Task: estimate the HSE06 (relaxed in HSE06) result for Cl on O's site in amorphous InGaZnO4 of low density (5.24 g/cm³) (at an O site originally bonded to Ga at 1.86 Å, Ga at 1.90 Å, Zn at 2.03 Å, Zn at 2.27 Å) (remark: a learned potential made the glass; not checked against measurements; one site in one model).
Answer: reaction energy of filling the O vacancy (negative if favourable) (from ½Cl2, charge 0 when empty and +1 when filled, Fermi level at the conduction band minimum) -1.97 eV and reaction energy of filling the O vacancy (negative if favourable) (from ½Cl2, charge +2 when empty and +1 when filled, Fermi level at the conduction band minimum) -1.65 eV

Q: What does DD-PBE0 give for Cl on O's site in amorphous In-Ga-Zn oxide (In:Ga:Zn = 3:2:1) (at an O site originally bonded to Ga at 1.82 Å, Zn at 1.88 Å, In at 2.14 Å) (remark: a learned potential made the glass; not checked against measurements; one site in one model)?
A: The reaction energy of filling the O vacancy (negative if favourable) (from ½Cl2, charge 0 when empty and +1 when filled, Fermi level at the conduction band minimum) is -1.18 eV and the reaction energy of filling the O vacancy (negative if favourable) (from ½Cl2, charge +2 when empty and +1 when filled, Fermi level at the conduction band minimum) is -1.88 eV.

Task: estimate the r²SCAN result for chlorine incorporated in place of oxygen in an amorphous oxide of In, Ga and Zn in the atomic ratio 3:1:1 (O site with Ga–O = 1.83 Å and In–O = 2.07, 2.20 Å before defect formation) (remark: a learned potential made the glass; not checked against measurements; one site in one model).
Answer: reaction energy of filling the O vacancy (negative if favourable) (from ½Cl2, charge 0 when empty and +1 when filled, Fermi level at the conduction band minimum) -1.72 eV and reaction energy of filling the O vacancy (negative if favourable) (from ½Cl2, charge +2 when empty and +1 when filled, Fermi level at the conduction band minimum) -1.46 eV

Q: What does HSE06 (relaxed in HSE06) give for fluorine incorporated in place of oxygen in an amorphous oxide of In, Ga and Zn in the atomic ratio 4:1:1 (in place of an O atom that had three In nearest neighbors at 2.07, 2.10 and 2.23 Å) (remark: a learned potential made the glass; not checked against measurements; one site in one model)?
A: The reaction energy of filling the O vacancy (negative if favourable) (from ½F2, charge 0 when empty and +1 when filled, Fermi level at the conduction band minimum) is -4.67 eV and the reaction energy of filling the O vacancy (negative if favourable) (from ½F2, charge +2 when empty and +1 when filled, Fermi level at the conduction band minimum) is -4.30 eV.

Task: estimate the HSE06 (relaxed in HSE06) result for one N atom replacing one O atom in amorphous In-Ga oxide (In:Ga atomic ratio 1:2) (in place of an O atom that had three Ga nearest neighbors at 1.86, 1.87 and 2.06 Å) (remark: a learned potential made the glass; not checked against measurements, and a related check on crystals missed; one site in one model).
Answer: reaction energy of filling the O vacancy (negative if favourable) (from ½N2, charge 0 when empty and -1 when filled, Fermi level at the conduction band minimum) -0.19 eV and reaction energy of filling the O vacancy (negative if favourable) (from ½N2, charge +2 when empty and -1 when filled, Fermi level at the conduction band minimum) 0.07 eV

Q: What does DD-PBE0 give for one F atom replacing one O atom in amorphous In-Zn oxide (In:Zn atomic ratio 2:1) (averaged over sites) (remark: a learned potential made the glass; not checked against measurements)?
A: The reaction energy of filling the O vacancy (negative if favourable) (from ½F2, charge +2 when empty and +1 when filled, Fermi level at the conduction band minimum) is -4.06 eV.